Simulation summary

| formula | symmetry | system | theory | remark | result |
|---|---|---|---|---|---|
| (11-20) CoFe2Mn surface | P-6m2, no. 187 | 7.3-Å-thick slab | SevenNet-l3i5 (machine-learned potential) | - | γ_surf 2.98 J m⁻² |
| (110) CuMoTiHf surface | P4mm, no. 99 | 6.9-Å-thick slab | DFT (r2SCAN) | - | γ_surf 2.12 J m⁻² |
| Al2Zn4Ca | I4/mmm, no. 139 | - | DFT-LDA | - | DOS near E_F (about ±0.4 eV) 0.390 states/eV per atom |
| (10-10) Y3GeTe2 surface | P-3m1, no. 164 | 11.0-Å-thick slab | hybrid DFT (HSE06) | doubtful: it includes the strain energy of another functional's geometry | γ_surf 1.08 J m⁻² |
| ZnPt5Sc2 | - | slab cut parallel to the (100) plane, film thickness ~8 Å, plane indexed on the ordered lattice, Pd replacing the outermost Pt atoms | DFT (r2SCAN) | - | E_vac − E_F 3.88 eV |
| Pd5PtLa8 | I-4, no. 82 | neutral Pd vacancy defect (VPd) (site 1 of 2), 28-atom supercell, elemental reference states | MACE-MPA-0 (machine-learned potential) | - | ΔE_f 1.89 eV |
| GaIn7P6As2 | Pm, no. 6 | - | DFT (r2SCAN) | - | lattice parameter a 7.225 Å; cell length b 4.175 Å; length of lattice vector c 13.83 Å |
| Sr4Zn2As2BiSb | Cm | - | r2SCAN0 | doubtful: it includes the strain energy of another functional's geometry | mixing energy relative to Sr2ZnAsBi and Sr2ZnAsSb in the Cmc21 structure 0.522 meV per atom |
| VNbZrCaO8 | I-4m2, no. 119 | - | DFT (r2SCAN) | - | elastic stiffness coefficient c33 299.4 GPa; elastic stiffness coefficient c44 36.48 GPa; mixing energy relative to CaZrV2O8 and CaZrNb2O8 in the I-4m2 structure -14.06 meV per atom; VRH Poisson's ratio 0.350; longitudinal wave speed c_L in a polycrystal 7.132 km/s; aggregate shear-wave velocity V_S 3.425 km/s |
| (010) Ga5NiPdSr surface | Imm2, no. 44 | 10.7-Å-thick slab | DFT (r2SCAN) | - | γ_surf 1.13 J m⁻² |
| D022 Al3V | I4/mmm, no. 139 | Ge substitutional on vanadium (Ge_V), site fraction 1/9 | DFT (PBEsol) | - | DOS near E_F (about ±0.4 eV) 0.466 states/eV per atom |
| CsRb4Br5 | I4/mmm | (110) surface, 13.9 Å film | SCAN+rVV10 | - | computed minimum direct band gap 4.680 eV |
| Au2Pd6Pt | C2/m, no. 12 | - | EAM (force field) | - | G_VRH 45.14 GPa; polycrystalline Young's modulus (Hill) 125.0 GPa; VRH Poisson's ratio 0.385; longitudinal wave speed c_L in a polycrystal 4.024 km/s; aggregate shear-wave velocity V_S 1.740 km/s; elastic Debye temperature θ_D 236.3 K |
| (10-10) Mo2Ti surface | P-3m1, no. 164 | 7.6-Å-thick slab | HSE03 | doubtful: it includes the strain energy of another functional's geometry | γ_surf 2.95 J m⁻² |
| BiCa2I | R-3m, no. 166 | - | TASK | - | computed largest spacing between adjacent energy levels near the Fermi level 2.140 eV; computed energy gap between occupied and unoccupied states 2.140 eV |
| NaInP | P-1 | - | DFT (PBEsol) | - | bulk modulus 34 GPa |
| CuAsO2 | - | neutral O vacancy in a sheet, 32-atom cell | HISS | - | computed largest spacing between adjacent energy levels near the Fermi level 3.344 eV; computed energy gap between occupied and unoccupied states 3.344 eV |
| MnCd4S4Se | I-4, no. 82 | - | DFT (r2SCAN) | - | computed largest spacing between adjacent energy levels near the Fermi level 1.164 eV; computed energy gap between occupied and unoccupied states 1.164 eV |
| Ga5In3Se4S4 | P3m1, no. 156 | Bi substitutional on Se (BiSe) (site 4 of 4), site fraction 1/12 | PET-OMAD-S+D3(BJ) (machine-learned potential) | - | ΔE_sub 2.04 eV |
| alpha-Bi2Se3 | - | Sc substitutional on Bi (ScBi), site fraction 1/14 | r2SCAN+rVV10 | - | lattice parameter a 4.125 Å; length of lattice vector c 29.28 Å; avg. dopant–NN distance (6 neighbors) 2.757 Å; change in cell volume per atom -0.971 % |
| PdAgO2 | C2/m | (100) surface, 5.7 Å film | WC | doubtful: it includes the strain energy of another functional's geometry | γ_surf 1.12 J m⁻² |
| Y5Rh2Pd | Fmmm | - | HSEsol | - | DOS near E_F (about ±0.4 eV) 0.681 states/eV per atom |
| Ta2MnOs | P4/mmm | - | MACE-MPA-0 (machine-learned potential) | - | atomic volume 15.1 Å³/atom |
| Cu5Pt7 | Pmm2, no. 25 | Co substitutional on Pt (CoPt) (site 5 of 5), with 4.76% cobalt | DFT (PBEsol) | doubtful | total magnetic moment per cell 2.537 μB |
| ZnTlCl3 | C2/m, no. 12 | neutral Cl vacancy defect (VCl) (1-fold site), 30-site supercell | DFT (r2SCAN) | - | computed largest spacing between adjacent energy levels near the Fermi level 2.617 eV; computed energy gap between occupied and unoccupied states 0.971 eV |
| NiPtIr2La6 | R3, no. 146 | - | DFT (PBEsol) | - | DOS near E_F (about ±0.4 eV) 0.749 states/eV per atom |
| LaInOSe2 | P4/nmm | - | PBEsol+D3(BJ) | - | computed energy gap 0.50 eV |
| SnSiGe2 | P-4m2, no. 115 | Pb substitutional on Si (PbSi) (site 1 of 2), site fraction 1/8 | SevenNet-0 (machine-learned potential) | - | ΔE_sub 0.73 eV |
| ZnCuCd5STe6 | P1, no. 1 | pair in the far arrangement | DFT (r2SCAN) | - | lattice parameter a 7.694 Å; cell length b 8.807 Å; length of lattice vector c 14.14 Å; shortest Cu–Cu distance 7.579 Å |
| Au2KPSe4 | I222, no. 23 | Sb substitutional on P (SbP), site fraction 1/4 | optB88-vdW | - | computed largest spacing between adjacent energy levels near the Fermi level 0.640 eV; computed energy gap between occupied and unoccupied states 0.640 eV |
| Ag4LiNaCl6 | Cmmm, no. 65 | - | DFT (PBEsol) | - | bulk modulus 48 GPa |
| (100) Rh2Mo surface | Pnma, no. 62 | 9.4-Å-thick slab | DFT (r2SCAN) | - | nearest-neighbor distance averaged over all atoms 2.636 Å; film thickness measured between the outermost atomic centers 7.835 Å; shortest nearest-neighbor distance 2.582 Å |